| Crystal | System | Method | W 5d weight in the hole orbital created by vertical ionization [%] | O 2p weight in the hole orbital created by vertical ionization [%] | C 2p weight in the hole orbital created by vertical ionization [%] | r$_{rms}$ (ionized orbital, vertical ionization) [angstrom] |
|---|---|---|---|---|---|---|
| gaseous W(CO)3(PH3) | name: tricarbonyl(phosphine)tungsten | ωB97M-V//ωB97X-D3(BJ) | 66 | 17 | 10 | 1.9 |